{"formula": "orthorhombic HfTi₃C₂N₂", "sg": "#47", "case": "neutral Ti vacancy defect (Vac_Ti) (next to 2 C and 4 N), 32-atom supercell, referenced to the pure elements", "xc": "r²SCAN", "E_f [eV]": 4.9}
{"formula": "(10-11)-oriented rhombohedral KBS₂ surface", "sg": "#167", "case": "10.7 Å thin film", "xc": "HSE06", "theoretical band gap E_g [eV]": 3.5}
{"formula": "Ba5Zn4Ga", "sg": "P4/mmm", "case": "(110) surface, 11.3 Å film", "xc": "r²SCAN", "average nearest-neighbour interatomic distance [angstrom]": 3.344, "height difference between the highest and lowest nuclei in the film [angstrom]": 8.827, "smallest interatomic separation [angstrom]": 3.322}
{"formula": "tetragonal SrScSb", "sg": "#129", "case": "neutral Sr interstitial (Srᵢ), 24-atom supercell, referenced to the pure elements", "xc": "SevenNet-l3i5 (machine-learned potential)", "E_f [eV]": 3.0}